Calculated properties

[r²SCAN+U] triclinic RaFe2P2O8 in P-1, #2: energy separation to the next valence band of the same spin = 0.79 eV
[r²SCAN+rVV10] rhombohedral sodium bismuth uranium sulfide (Na3Bi3US8) in R-3m, #166: energy separation to the next valence band of the same spin = 0.01 eV
[r2SCAN] rhombohedral BaRuB2O6 in R-3c, #167: energy separation to the next valence band of the same spin = 0.62 eV
[r²SCAN+rVV10] Tl3Ce2YS6 in C2/m: energy separation to the next valence band of the same spin = 0.00 eV, absolute energy difference between the majority- and minority-spin VBMs = 1.02 eV
[r2SCAN] Tl2Mn2VSe4 in C2/m: energy separation to the next valence band of the same spin = 0.07 eV
[r2SCAN] tetragonal gadolinium vanadate in P4/nbm, #125: energy separation to the next valence band of the same spin = 0.00 eV
[r²SCAN+U] monoclinic ZnFeSiO4·H2O in Cc, #9: energy separation to the next valence band of the same spin = 0.08 eV
[r²SCAN+U] clinopyroxene CoCaGe2O6: energy separation to the next valence band of the same spin = 0.02 eV
[r2SCAN] CuP4O11 in P-1: energy separation to the next valence band of the same spin = 0.00 eV, absolute energy difference between the majority- and minority-spin VBMs = 0.72 eV
[r²SCAN+rVV10] monoclinic PuNa2GeTe4 in P2/m, #10: energy separation to the next valence band of the same spin = 0.13 eV
[r²SCAN+U+rVV10] cubic rubidium sodium molybdenum chloride (Rb2NaMoCl6) in Fm-3m, #225: energy separation to the next valence band of the same spin = 0.14 eV
[r²SCAN+U+rVV10] cubic rubidium silver chromium chloride (Rb2AgCrCl6) in Fm-3m, #225: energy separation to the next valence band of the same spin = 0.00 eV
[r²SCAN+U] monoclinic lithium cobalt chromium oxide (Li2CoCrO4) in P2/m, #10: energy separation to the next valence band of the same spin = 0.03 eV
[r2SCAN] AgSiF6 in P-1: energy separation to the next valence band of the same spin = 0.78 eV, absolute energy difference between the majority- and minority-spin VBMs = 0.32 eV
[r²SCAN+U] trigonal NiThP2O8 in P-3m1, #164: energy separation to the next valence band of the same spin = 0.01 eV
[r2SCAN] cubic copper cadmium titanium oxide (Cu3CdTi4O12) in Im-3, #204: energy separation to the next valence band of the same spin = 0.00 eV
[r²SCAN+U] monoclinic cesium lead cerium chloride (CsPb2CeCl8) in P2/m, #10: energy separation to the next valence band of the same spin = 1.32 eV, absolute energy difference between the majority- and minority-spin VBMs = 1.32 eV
[r2SCAN] RbMnAsO in Pmc21: energy separation to the next valence band of the same spin = 0.07 eV
[r²SCAN+rVV10] Rb2PbNp2Se6 in C2/m: energy separation to the next valence band of the same spin = 0.10 eV
[r²SCAN+rVV10] trigonal cesium calcium plutonium bromide (CsCaPuBr6) in P-31c, #163: energy separation to the next valence band of the same spin = 0.00 eV, absolute energy difference between the majority- and minority-spin VBMs = 1.89 eV
[r²SCAN+U] SrCo2V2O8 in I41cd: energy separation to the next valence band of the same spin = 0.00 eV
[r²SCAN+U] monoclinic lithium scandium uranium oxide (Li4ScUO6) in C2, #5: energy separation to the next valence band of the same spin = 1.42 eV, absolute energy difference between the majority- and minority-spin VBMs = 1.38 eV
[r²SCAN+rVV10] monoclinic rubidium gold indium chloride (RbAuInCl6) in C2, #5: energy separation to the next valence band of the same spin = 0.86 eV
[r²SCAN+U] MnSnO(PO4) in P-1: energy separation to the next valence band of the same spin = 0.22 eV
[r²SCAN+U] monoclinic sodium nickel zirconium fluoride (NaNiZr2F11) in C2/m, #12: energy separation to the next valence band of the same spin = 0.00 eV
[r2SCAN] monoclinic calcium copper selenite in C2/c, #15: energy separation to the next valence band of the same spin = 0.00 eV
[r²SCAN+U] GdTi2O5 in Pbam: energy separation to the next valence band of the same spin = 0.00 eV
[r²SCAN+U] beta-manganese dioxide in P42/mnm, #136: energy separation to the next valence band of the same spin = 0.45 eV
[r²SCAN+U] tetragonal bismuth zinc manganese oxide (Bi2ZnMnO6) in P4mm, #99: energy separation to the next valence band of the same spin = 0.00 eV
[r2SCAN] trigonal NpCm2O6 in P-3m1, #164: energy separation to the next valence band of the same spin = 0.00 eV
[r²SCAN+U] monoclinic Al2NiTeO6 in C2/c, #15: energy separation to the next valence band of the same spin = 0.00 eV
[r2SCAN] monoclinic strontium silver plutonium oxide (Sr2AgPuO6) in C2/m, #12: energy separation to the next valence band of the same spin = 0.14 eV